DFT results

Q: What does DFT-PBE give for FePd (space group R-3m, No. 166)?
A: The atomic volume is 13.9 Å^3/atom.

Q: What does BLYP give for ordered Hf0.5Zr0.5O2 (space group P-4m2, No. 115) (ε_biax = +2.4% in the (001) plane)?
A: The atomic volume is 12.3 Å^3/atom.